Simulation summary

crystal, case, method, quadrupole coupling eQVzz/h of ²⁷Al [MHz], field-gradient asymmetry η, net spin on the atom (in its Voronoi cell) [electrons], net s spin on the atom (in its PAW sphere) [electrons], net p spin on the atom (in its PAW sphere) [electrons], net d spin on the atom (in its PAW sphere) [electrons]
wurtzite aluminium nitride, "substitutional Hf impurity at the Al site (Hf(Al)), charge 0, spin 1/2, about Cs symmetry, nucleus: Al with 4 N at 1.87 to 1.90 Å, 5.33 Å from the atom with the most spin, mean of 2 alike", HSE06, 2.24, 0.61, 0.008, 0.003, 0.002, 0.001